Simulation summary

At the r2SCAN level, a Ga atom (neighbours O at 1.83, 1.83, 1.84 and 1.85 Å; nearest metal Ga at 2.79 Å; 3.03 Å from the defect) at interstitial H (charge +1; as a hydroxyl; nearest metals Ga at 2.4 Å, Ga at 2.5 Å, Ga at 2.9 Å, Ga at 3.0 Å and Ga at 3.0 Å) in amorphous Ga-Zn oxide (Ga:Zn = 5:1) (remark: such values missed their lab check; a learned potential made the glass) shows a quadrupole coupling C_Q of ⁷¹Ga of -15.2 MHz and a field-gradient asymmetry η of 0.82.